- AlSb in F-43m, Ba on Al's site: DD-RSH-CAM (remark: this method missed its lab check on levels) 0–0 transition energy for electron capture starting from charge state 0 1.06 eV
- atomic P on the Al/Ni-terminated NiAl(110) surface, 1.4 P atoms/nm², most stable site: RPBE on rescaled rev-vdW-DF2 geometries (remark: the same calculation in rev-vdW-DF2 missed its lab check on pure metals) adsorption energy for PH3(g) + * → P* + 3/2 H2(g) (negative if exothermic) -0.66 eV
- wurtzite ZnO co-doped with Na (16.7% of cation sites) and In (16.7% of cation sites), fully relaxed, single Zn32Na8In8O48 SQS, single domain: HSE06 (remark: not checked against measurements) elastic constant C11 158 GPa, elastic constant C12 91 GPa, elastic constant C13 78 GPa, elastic constant C33 136 GPa, elastic constant C44 35 GPa
- β-ZrF4 (-111) facet, reaction Zr(OCH3)2* + F* + Si(CH3)3(OCH3)(g) → Zr(OCH3)3* + SiF(CH3)3(g) at a top Zr atom (originally bonded to 6 F), 1.80 nm² surface cell: HSE06-D3(BJ)//r2SCAN+rVV10 (remark: not checked against measurements; a state may be metastable) ΔE of ligand uptake -0.12 eV
- amorphous HfO2 with 6.7 OH groups/nm², surface Hf atom (bonded to 6 O, and to Br of the adsorbate; 3.1 Å below the adsorbate-free surface's top heavy atom) beside intact adsorbed SiBr4, areal coverage of 0.84 per square nanometer: r2SCAN on r2SCAN+rVV10 geometries (remark: one small patch, and a learned potential made the glass; at best metastable, as a reacted form is lower) net Bader charge of the hafnium atom in the ground state 2.64 e, net Bader charge of the core-ionized hafnium atom, core-hole charge included 2.76 e
- H interstitial in amorphous In-Ga-Zn-O (In:Ga:Zn = 3:2:1), Zn–H–In bridge in charge state -1, Zn–H 1.73 Å, H–In 1.99 Å, min. H···O separation 2.51 Å: r²SCAN (remark: a learned potential made the glass; this method's wavenumbers just missed their lab check) highest-frequency H vibrational mode (harmonic) 1365 cm-1, Bader charge on H -0.44 e
- In-Zn-O in the amorphous phase (In:Zn at. ratio 2:1), mean spectrum of 8 random O atoms, pristine structure from quench run 5, 1 eV line broadening, absolute energy scale set by the measured peak of ZnO: LAK with a full core hole on r2SCAN geometries (remark: not checked against measurements; a learned potential made the glass) O K-edge peak absorption cross section (single peak) 0.85 Mb
- (0001)-oriented β-Si3N4 with 6.0 NH2 and 6.0 NH surface species per nm², band of the rock of NH2 bonded to Si (5 modes per cell) at the reacting site before the step Mo(CO)6 → Mo(CO)5* + CO, cell area 1.5 nm²: r2SCAN+rVV10 (remark: such values missed their lab check in r2SCAN+rVV10) intensity-weighted average harmonic wavenumber 882 cm-1, harmonic frequency with H replaced by D 706 cm-1
- a-InGaZnO (In:Ga:Zn = 5:1:6), Zn atom (bonded to 4 O; 3.09 Å from the defect) at an O vacancy holding two H (charge +2; as one H on metal and a hydroxyl; the missing O was bonded to 2 In and 1 Ga; nearest metals Ga at 1.8 Å, In at 2.3 Å, In at 2.4 Å, Zn at 3.4 Å and Zn at 3.7 Å): r²SCAN (remark: such values missed their lab check; a learned potential made the glass) ⁶⁷Zn C_Q 26.9 MHz, EFG asymmetry parameter η 0.72
- Si in Fd-3m, no. 227, Se substituting for Si at the 90° Shockley partial, Burgers vector 1/6⟨112⟩, line along ⟨110⟩, glide plane (111), core structure: glide set, with the double-period reconstruction, one defect per 15.4 Å of line: r²SCAN (remark: this method missed its lab check) E_b to the dislocation (E_b > 0 attractive), E_F − E_VBM = 0.07 eV 0.51 eV, E_b to the dislocation (E_b > 0 attractive), E_F − E_VBM = 0.59 eV 1.04 eV
- one HF molecule on suspended graphene with a pore of one removed hexagon (six atoms): HSE06-D3(BJ) on r2SCAN+rVV10 geometries (remark: r2SCAN+rVV10 missed its lab check on the few such cases measured; one such state, which may not be the lowest) energy relative to the free gas, dissociated and chemisorbed -4.21 eV
- GeS2 glass, reaction Ge-S + H2S → Ge-SH + H-S of one molecule with one Ge-S bond, lowest of all such bonds tested: r2SCAN+rVV10 (remark: barely checked against measurements; a learned potential made the glass; probably about 0.2 eV too low, to judge by coupled cluster on molecules; the attacked bond doesn't fully break) transition-state energy relative to the gas-phase molecule and pristine glass -0.30 eV
- wurtzite GaN co-doped with Mg (16.7% of cation sites) and Ti (16.7% of cation sites), ε = -2% (biaxial), (0001) film, Ga32Mg8Ti8N48 SQS supercell, collective wurtzite-to-wurtzite inversion via the layered-hexagonal geometry: HSE06 on r2SCAN+rVV10 geometries calculated band gap (at the transition state) 2.40 eV
- MgO in Fm-3m, Pd on Mg's site, charge +1, spin 1/2, about D4h symmetry, nucleus: Mg with 6 O at 2.07 to 2.15 Å, 3.01 Å from the atom with the most spin, mean of 8 alike: PBEsol on HSE06 geometries (remark: the isotropic part lacks core polarization) ²⁵Mg isotropic hyperfine coupling constant 0.60 MHz, axial component b of the ²⁵Mg hyperfine tensor (A_∥ = A_iso + 2b) -0.12 MHz
- amorphous HfO2 on amorphous InGaZnO4, Ga atom (bonded to 3 O at 1.85 to 1.92 Å and 1 In at 2.77 Å; 1.5 Å from the defect's centre; 6.8 Å into the amorphous InGaZnO4 from the interface) at an O vacancy (charge 0; 6.3 Å into the amorphous InGaZnO4 from the interface) in a stack: r2SCAN ΔSCF on HSE06 geometries (remark: atoms' shifts narrowly missed their lab check; one small model of the interface; includes a wider rearrangement of the stack) ΔE_B(Ga 2p) referenced to the average line position inside the a-InGaZnO4 layer without the defect -0.46 eV
- otherwise clean GaAs(111)A-2×2, reaction PH3(g) + Cl* → PH2* + HCl(g) (exchange with a surface group; the molecule's H atom bonds to the surface group's Cl atom, and the rest of the molecule stays on the surface) at a surface Ga atom, a neighbouring As bears H, 1.66 nm² cell: transition-state theory on r2SCAN+rVV10 (remark: not checked against measurements; the products lie above the transition state; the saddle may be that of another motion) log10(rate/s⁻¹) per free site from the gas at 1 Torr, 400 °C -3.8, log10(rate/s⁻¹) per free site from the gas at 1 Torr, 550 °C -2.4, log10(rate/s⁻¹) per free site from the gas at 1 Torr, 700 °C -1.4, log10 k (s⁻¹) for barrier crossing from the adsorbed state, 400 °C 1.3, log10 k (s⁻¹) for barrier crossing from the adsorbed state, 550 °C 3.5, log10 k (s⁻¹) for barrier crossing from the adsorbed state, 700 °C 5.0